First-principles data

| compound | symmetry | functional | directional harmonic mean hole mass ⟨1/mh*⟩⁻¹ [mₑ] |
|---|---|---|---|
| In3GaSe3S | Pm | r²SCAN+D3(BJ) | 0.277 |